Simulation summary

We ran GGA-PBE on RuNiSi4 (space group P4/mmm) (remark: without LO-TO splitting) and found that its highest-frequency Γ mode without LO–TO splitting is 377 cm⁻¹.

When AlCuCo (space group #216) is calculated with EAM (force field) (remark: without LO-TO splitting), the highest-frequency Γ mode without LO–TO splitting is 265 cm⁻¹.

When SnPbI<sub>4</sub> (space group #10) is calculated with PBE+D3(BJ) (remark: without LO-TO splitting), the highest-frequency Γ mode without LO–TO splitting is 129 cm⁻¹.

We ran rev-vdW-DF2 on a sheet of BN (space group Fmm2) (1 layer) (remark: without LO-TO splitting) and found that its highest-frequency Γ mode without LO–TO splitting is 1349 cm⁻¹.